Simulation summary

Formula; Space group; System; Method; Result
ordered Cs0.2K0.8H; #12; -0.5% (001) biaxial strain; r2SCAN meta-GGA; "lowest Γ-point phonon frequency excluding acoustic modes (imaginary reported as negative) 45.47 cm-1; average ε∞ 2.675; n∞ (orientational average) 1.635"
MoAs2; #12; -; HISS; DOS within ~0.2 eV of EF 0.145 states/eV per atom